First-principles data

ZrTeBr6 (C2) | optB86b-vdW | crystallographic density D$_{x}$ 4.17 g/cm3
Na2Cr2TiO6 (Cm) | r²SCAN+U | formation energy from the elements -2.54 eV/atom
AlTlSBr$_{2}$ (P2$_{1}$2$_{1}$2$_{1}$, #19) | HSE06 | calculated VBM–CBM gap 4.11 eV
ScPS$_{4}$ (scandium thiophosphate) (C2/m, #12) | r²SCAN+rVV10 | crystallographic density D$_{x}$ 2.50 g/cm3 | energy relative to competing phases 14 meV/atom | atomization energy per atom 4.42 eV/atom